BEEF-vdW run on MnCuFe2Pt2Ni6 (space group I4mm) finished: computed electronic band gap = 0.00 eV